Relaxed structures from a DFT study of the reaction NH2(g) + H* → NH3(g) (abstraction by a radical) at a surface C atom on H-covered 4H-SiC(000-1)

They can include metastable forms, forms that only their symmetry keeps from distorting, and reference structures, such as a clean host or a free molecule. Many lattices were held, and may come from another functional. Learned potentials proposed many of the starting structures, and made any amorphous part.

A slab (48 C, 26 H, 1 N and 48 Si atoms, net moment 1 μB), relaxed in r2SCAN+rVV10 with the first 36 atoms held:
123
Lattice="10.6518 0 0 -5.3259 9.2247 0 0 0 27.5" pbc="T T F"
H 3.551 0 6
H 8.877 0 6
H 0.888 1.538 6
H 6.213 1.538 6
H -1.775 3.075 6
H 3.551 3.075 6
H 0.888 4.612 6
H 6.213 4.612 6
H -1.775 6.15 6
H 3.551 6.15 6
H -4.438 7.687 6
H 0.888 7.687 6
Si 3.551 0 7.49
Si 8.877 0 7.49
Si 0.888 1.538 7.49
Si 6.213 1.538 7.49
Si -1.775 3.075 7.49
Si 3.551 3.075 7.49
Si 0.888 4.612 7.49
Si 6.213 4.612 7.49
Si -1.775 6.15 7.49
Si 3.551 6.15 7.49
Si -4.438 7.687 7.49
Si 0.888 7.687 7.49
C 0 0 8.117
C 5.326 0 8.117
C 2.663 1.538 8.117
C 7.989 1.538 8.117
C 0 3.075 8.117
C 5.326 3.075 8.117
C -2.663 4.612 8.117
C 2.663 4.612 8.117
C 0 6.15 8.117
C 5.326 6.15 8.117
C -2.663 7.687 8.117
C 2.663 7.687 8.117
Si 0 0 10.007
Si 5.326 0 10.007
Si 2.663 1.538 10.007
Si 7.989 1.537 10.007
Si 0 3.075 10.008
Si 5.326 3.075 10.007
Si -2.663 4.612 10.007
Si 2.663 4.612 10.007
Si 0 6.15 10.008
Si 5.326 6.15 10.008
Si -2.663 7.687 10.007
Si 2.663 7.687 10.008
C 3.551 0 10.641
C 8.876 0 10.641
C 0.888 1.537 10.641
C 6.214 1.537 10.641
C -1.775 3.075 10.641
C 3.551 3.075 10.641
C 0.888 4.612 10.642
C 6.214 4.612 10.641
C -1.775 6.15 10.641
C 3.55 6.15 10.642
C -4.438 7.687 10.641
C 0.888 7.687 10.642
Si 3.551 -0.001 12.524
Si 8.877 0 12.525
Si 0.888 1.538 12.525
Si 6.214 1.537 12.523
Si -1.775 3.075 12.524
Si 3.55 3.075 12.525
Si 0.888 4.612 12.525
Si 6.213 4.612 12.524
Si -1.775 6.15 12.524
Si 3.551 6.15 12.525
Si -4.438 7.688 12.524
Si 0.888 7.687 12.525
C 1.776 0 13.155
C 7.101 0 13.155
C -0.888 1.538 13.155
C 4.439 1.536 13.151
C 1.775 3.075 13.155
C 7.101 3.075 13.155
C -0.888 4.612 13.154
C 4.439 4.613 13.155
C -3.551 6.15 13.155
C 1.775 6.149 13.157
C -0.888 7.687 13.155
C 4.438 7.688 13.154
Si 1.775 0.002 15.046
Si 7.102 0 15.046
Si -0.886 1.538 15.046
Si 4.439 1.535 15.042
Si 1.776 3.073 15.047
Si 7.101 3.074 15.045
Si -0.89 4.612 15.043
Si 4.438 4.611 15.047
Si 1.774 6.15 15.048
Si -3.55 6.151 15.045
Si -0.888 7.688 15.046
Si 4.439 7.689 15.044
C 3.551 0 15.641
C 8.877 0 15.642
C 0.888 1.538 15.644
C 6.213 1.537 15.641
C -1.776 3.075 15.641
C 3.552 3.072 15.634
C 0.886 4.612 15.643
C 6.214 4.612 15.642
C -1.776 6.149 15.641
C 3.551 6.151 15.643
C -4.438 7.688 15.641
C 0.888 7.687 15.643
H 3.549 0.007 16.743
H 8.878 0.001 16.745
H 0.894 1.541 16.746
H 6.207 1.539 16.744
H 3.547 3.047 16.742
H -1.775 3.075 16.744
H 0.866 4.604 16.746
H 6.219 4.611 16.745
H -1.776 6.149 16.744
H 3.558 6.161 16.746
H -4.437 7.691 16.744
H 0.885 7.69 16.746
H 2.568 4.535 18.303
N 3.156 3.82 18.753
H 4.042 4.321 18.899

A slab (48 C, 26 H, 1 N and 48 Si atoms, net moment 1 μB), relaxed in r2SCAN+rVV10 with the first 36 atoms held:
123
Lattice="10.6518 0 0 -5.3259 9.2247 0 0 0 27.5" pbc="T T F"
H 3.551 0 6
H 8.877 0 6
H 0.888 1.538 6
H 6.213 1.538 6
H -1.775 3.075 6
H 3.551 3.075 6
H 0.888 4.612 6
H 6.213 4.612 6
H -1.775 6.15 6
H 3.551 6.15 6
H -4.438 7.687 6
H 0.888 7.687 6
Si 3.551 0 7.49
Si 8.877 0 7.49
Si 0.888 1.538 7.49
Si 6.213 1.538 7.49
Si -1.775 3.075 7.49
Si 3.551 3.075 7.49
Si 0.888 4.612 7.49
Si 6.213 4.612 7.49
Si -1.775 6.15 7.49
Si 3.551 6.15 7.49
Si -4.438 7.687 7.49
Si 0.888 7.687 7.49
C 0 0 8.117
C 5.326 0 8.117
C 2.663 1.538 8.117
C 7.989 1.538 8.117
C 0 3.075 8.117
C 5.326 3.075 8.117
C -2.663 4.612 8.117
C 2.663 4.612 8.117
C 0 6.15 8.117
C 5.326 6.15 8.117
C -2.663 7.687 8.117
C 2.663 7.687 8.117
Si 0 0 10.007
Si 5.326 0 10.007
Si 2.663 1.538 10.007
Si 7.989 1.538 10.007
Si 0 3.075 10.008
Si 5.326 3.075 10.007
Si -2.663 4.612 10.007
Si 2.663 4.613 10.007
Si 5.326 6.15 10.008
Si 0 6.15 10.008
Si -2.663 7.687 10.007
Si 2.663 7.687 10.008
C 3.551 0 10.641
C 8.877 0 10.641
C 0.888 1.538 10.641
C 6.214 1.537 10.641
C -1.775 3.075 10.641
C 3.551 3.075 10.641
C 0.888 4.613 10.641
C 6.213 4.612 10.642
C -1.776 6.15 10.641
C 3.55 6.15 10.642
C -4.438 7.687 10.641
C 0.888 7.687 10.642
Si 3.55 -0.001 12.524
Si 8.877 0 12.525
Si 0.887 1.537 12.525
Si 6.214 1.537 12.524
Si -1.775 3.075 12.525
Si 3.55 3.075 12.524
Si 0.887 4.613 12.525
Si 6.214 4.612 12.525
Si -1.775 6.15 12.525
Si 3.55 6.15 12.525
Si -4.438 7.688 12.524
Si 0.887 7.688 12.525
C 1.775 0 13.155
C 7.101 0 13.155
C -0.887 1.538 13.155
C 4.439 1.537 13.151
C 1.775 3.075 13.153
C 7.101 3.075 13.155
C -0.888 4.613 13.154
C 4.438 4.612 13.156
C -3.551 6.15 13.155
C 1.775 6.15 13.156
C -0.888 7.688 13.155
C 4.438 7.688 13.154
Si 1.776 0.001 15.046
Si 7.101 0.001 15.046
Si -0.887 1.538 15.047
Si 4.439 1.535 15.041
Si 1.775 3.073 15.044
Si 7.102 3.074 15.046
Si -0.889 4.612 15.045
Si 4.438 4.611 15.048
Si -3.55 6.151 15.046
Si 1.774 6.151 15.047
Si -0.888 7.688 15.047
Si 4.439 7.689 15.044
C 3.55 0.001 15.641
C 8.877 0 15.642
C 0.888 1.538 15.643
C 6.213 1.538 15.641
C -1.775 3.075 15.642
C 3.55 3.072 15.634
C 0.887 4.612 15.642
C 6.214 4.612 15.643
C -1.775 6.15 15.642
C 3.551 6.152 15.642
C -4.438 7.688 15.641
C 0.887 7.688 15.643
H 3.551 0.009 16.744
H 8.877 0 16.745
H 0.893 1.54 16.745
H 6.207 1.537 16.744
H 3.544 3.044 16.742
H -1.774 3.075 16.745
H 0.876 4.607 16.745
H 6.223 4.611 16.747
H -1.775 6.15 16.745
H 3.555 6.164 16.745
H -4.439 7.689 16.744
H 0.887 7.69 16.746
H 2.72 4.56 18.431
H 4.312 4.439 18.601
N 3.447 3.899 18.738

A slab (48 C, 26 H, 1 N and 48 Si atoms, net moment 1 μB), relaxed in r2SCAN+rVV10 with the first 36 atoms held:
123
Lattice="10.6518 0 0 -5.3259 9.2247 0 0 0 27.5" pbc="T T F"
H 3.551 0 6
H 8.877 0 6
H 0.888 1.538 6
H 6.213 1.538 6
H -1.775 3.075 6
H 3.551 3.075 6
H 0.888 4.612 6
H 6.213 4.612 6
H -1.775 6.15 6
H 3.551 6.15 6
H -4.438 7.687 6
H 0.888 7.687 6
Si 3.551 0 7.49
Si 8.877 0 7.49
Si 0.888 1.538 7.49
Si 6.213 1.538 7.49
Si -1.775 3.075 7.49
Si 3.551 3.075 7.49
Si 0.888 4.612 7.49
Si 6.213 4.612 7.49
Si -1.775 6.15 7.49
Si 3.551 6.15 7.49
Si -4.438 7.687 7.49
Si 0.888 7.687 7.49
C 0 0 8.117
C 5.326 0 8.117
C 2.663 1.538 8.117
C 7.989 1.538 8.117
C 0 3.075 8.117
C 5.326 3.075 8.117
C -2.663 4.612 8.117
C 2.663 4.612 8.117
C 0 6.15 8.117
C 5.326 6.15 8.117
C -2.663 7.687 8.117
C 2.663 7.687 8.117
Si 0 -0.001 10.007
Si 5.326 0 10.007
Si 2.663 1.538 10.009
Si 7.99 1.538 10.008
Si 0 3.075 10.008
Si 5.325 3.075 10.009
Si -2.662 4.612 10.007
Si 2.663 4.612 10.008
Si 5.326 6.15 10.008
Si 0 6.151 10.008
Si -2.663 7.687 10.008
Si 2.662 7.688 10.008
C 3.55 -0.001 10.64
C 8.876 0 10.642
C 0.887 1.537 10.64
C 6.215 1.537 10.64
C -1.775 3.075 10.642
C 3.551 3.075 10.645
C 0.887 4.613 10.64
C 6.215 4.612 10.64
C -1.775 6.15 10.642
C 3.55 6.151 10.64
C -4.438 7.687 10.642
C 0.887 7.688 10.642
Si 8.876 0 12.526
Si 0.885 1.535 12.524
Si 6.217 1.536 12.524
Si -1.776 3.075 12.527
Si 3.551 3.075 12.533
Si 0.885 4.614 12.524
Si 6.217 4.614 12.523
Si -1.775 6.15 12.526
Si 3.551 6.153 12.523
Si -4.438 7.688 12.527
Si 0.888 7.687 12.527
Si -1.776 9.221 12.524
C 4.442 1.531 13.147
C 1.767 3.075 13.147
C 4.443 4.62 13.147
C 1.776 0.001 13.156
C 7.102 -0.001 13.157
C 9.763 1.537 13.156
C 7.1 3.075 13.157
C -0.889 4.613 13.156
C 1.776 6.149 13.156
C -3.549 6.151 13.156
C -0.887 7.686 13.157
C 4.438 7.689 13.156
Si 1.776 0.001 15.049
Si 9.762 1.537 15.048
Si 7.1 3.075 15.049
Si -0.89 4.613 15.048
Si 1.776 6.149 15.049
Si -3.549 6.152 15.048
Si -0.888 7.686 15.049
Si 4.439 7.69 15.048
Si 1.776 9.224 15.049
Si 4.445 1.523 15.051
Si 1.759 3.074 15.051
Si 4.445 4.626 15.05
C 3.55 3.075 15.484
C 8.876 0 15.645
C 0.884 1.535 15.648
C 6.217 1.536 15.649
C -1.776 3.075 15.643
C 0.884 4.615 15.648
C 6.217 4.614 15.648
C -1.775 6.15 15.645
C 3.55 6.154 15.648
C -4.438 7.688 15.643
C 0.888 7.687 15.644
C -1.776 9.221 15.649
H 8.877 0.001 16.748
H -1.773 3.074 16.746
H -1.776 6.151 16.748
H -4.437 7.688 16.746
H 0.888 7.687 16.747
H 3.55 0 16.751
H 0.886 1.533 16.75
H 6.215 1.532 16.752
H 0.88 4.616 16.751
H 6.218 4.619 16.75
H 3.553 6.152 16.751
H 3.653 3.155 17.724
N 3.719 3.256 18.738
H 4.625 3.676 18.923
H 3.028 3.953 19

A slab (48 C, 26 H, 1 N and 48 Si atoms, net moment 1 μB), relaxed in r2SCAN+rVV10 with the first 36 atoms held:
123
Lattice="10.6518 0 0 -5.3259 9.2247 0 0 0 27.5" pbc="T T F"
H 3.551 0 6
H 8.877 0 6
H 0.888 1.538 6
H 6.213 1.538 6
H -1.775 3.075 6
H 3.551 3.075 6
H 0.888 4.612 6
H 6.213 4.612 6
H -1.775 6.15 6
H 3.551 6.15 6
H -4.438 7.687 6
H 0.888 7.687 6
Si 3.551 0 7.49
Si 8.877 0 7.49
Si 0.888 1.538 7.49
Si 6.213 1.538 7.49
Si -1.775 3.075 7.49
Si 3.551 3.075 7.49
Si 0.888 4.612 7.49
Si 6.213 4.612 7.49
Si -1.775 6.15 7.49
Si 3.551 6.15 7.49
Si -4.438 7.687 7.49
Si 0.888 7.687 7.49
C 0 0 8.117
C 5.326 0 8.117
C 2.663 1.538 8.117
C 7.989 1.538 8.117
C 0 3.075 8.117
C 5.326 3.075 8.117
C -2.663 4.612 8.117
C 2.663 4.612 8.117
C 0 6.15 8.117
C 5.326 6.15 8.117
C -2.663 7.687 8.117
C 2.663 7.687 8.117
Si 0 0 10.007
Si 5.326 0 10.007
Si 2.663 1.537 10.007
Si 7.989 1.537 10.007
Si 0 3.075 10.008
Si 5.326 3.075 10.007
Si -2.663 4.612 10.007
Si 2.663 4.613 10.007
Si 0 6.15 10.008
Si 5.326 6.15 10.008
Si -2.663 7.687 10.007
Si 2.663 7.687 10.007
C 3.55 0 10.641
C 8.876 0 10.641
C 0.887 1.537 10.642
C 6.214 1.537 10.641
C -1.775 3.075 10.641
C 3.55 3.075 10.641
C 0.888 4.612 10.642
C 6.214 4.612 10.641
C -1.775 6.15 10.641
C 3.55 6.15 10.641
C -4.438 7.687 10.641
C 0.887 7.687 10.642
Si 3.55 0 12.524
Si 8.877 0 12.525
Si 0.887 1.537 12.525
Si 6.214 1.538 12.524
Si -1.776 3.075 12.525
Si 3.551 3.076 12.524
Si 0.887 4.613 12.525
Si 6.214 4.613 12.524
Si -1.776 6.15 12.525
Si 3.551 6.15 12.524
Si -4.438 7.687 12.525
Si 0.887 7.687 12.526
C 1.775 0 13.155
C 7.101 0 13.155
C -0.888 1.538 13.156
C 4.439 1.537 13.152
C 1.775 3.075 13.155
C 7.101 3.075 13.155
C -0.888 4.613 13.155
C 4.438 4.613 13.152
C -3.551 6.15 13.155
C 1.775 6.15 13.156
C -0.888 7.687 13.155
C 4.438 7.688 13.154
Si 1.775 -0.001 15.046
Si 7.101 0.001 15.046
Si 4.44 1.535 15.042
Si 9.763 1.537 15.047
Si 1.775 3.074 15.046
Si 7.1 3.077 15.047
Si -0.89 4.613 15.045
Si 4.44 4.615 15.043
Si 7.1 6.148 15.048
Si 1.778 6.151 15.048
Si -0.888 7.687 15.046
Si 4.439 7.687 15.045
C 3.551 0.001 15.642
C 8.877 0 15.642
C 0.887 1.537 15.644
C 6.213 1.538 15.642
C -1.776 3.075 15.643
C 3.552 3.074 15.629
C 0.887 4.613 15.643
C 6.212 4.612 15.644
C -1.776 6.15 15.643
C 3.552 6.15 15.642
C -4.438 7.687 15.643
C 0.887 7.688 15.643
H 3.553 0.001 16.745
H 0.886 1.536 16.747
H 6.211 1.541 16.744
H 3.578 3.082 16.735
H 8.874 3.076 16.745
H 0.872 4.613 16.747
H 6.195 4.612 16.746
H -1.777 6.149 16.746
H 3.571 6.145 16.744
H 0.888 7.69 16.746
H 6.212 7.686 16.745
H 3.551 9.222 16.745
H 2.665 4.397 18.44
N 3.61 4.104 18.723
H 3.453 3.162 19.105
